DFT results

ReRuB [Cmmm] | r2SCAN | density: 13.40 g/cm³ | energy above competing phases: 520 meV/atom | cohesive energy: 6.43 eV/atom | states at Fermi level: 0.97 per eV per atom
orthorhombic Cu₃Zn₂Ga [Pmma, no. 51] | r2SCAN | density: 8.53 g/cm³ | energy above competing phases: 27 meV/atom | cohesive energy: 3.01 eV/atom | states at Fermi level: 0.25 per eV per atom